Calculated properties

formula & space group & case & method & formation energy [eV] \\
\hline
Al$_{3}$CuLa$_{2}$ & P6$_{3}$/mmc & neutral native Al interstitial, vs. pure elements, 36 atoms/cell & r2SCAN meta-GGA & 1.60 \\